We ran r2SCAN on r2SCAN+rVV10 geometries on a missing O atom at the (010) 180° domain wall of ferroelectric orthorhombic Hf₀.₅Zr₀.₅O₂ (space group Pca2₁) (with the tetragonal pattern reversed and the polar layers in register, which is locally Pbca, cations ordered in planes that alternate along c, at +1% biaxial strain across the polar axis, charge +2, defect at (0.25, 0.25, 0.25) of the non-polar parent's cell, 4-fold O site, one defect per 53 Å² of wall) (remark: not checked against measurements; uncorrected for its images' field, which can attract the wall) and found that its trapping energy of the defect at the domain wall, positive if attractive is 0.003 eV and its absolute energy difference between the two domains is 0.078 eV.